Task: estimate the DFT-r2SCAN result for CaCu$_{3}$Ge$_{4}$O$_{12}$ (Im$\bar{3}$).
Answer: incompressibility 235 GPa

Q: What does r2SCAN+U give for FePdPt2O6 (Cmmm)?
A: The ρ is 9.60 g/cc and the formation energy ΔE$_{cp}$ relative to the most competing phases is 8 meV/atom.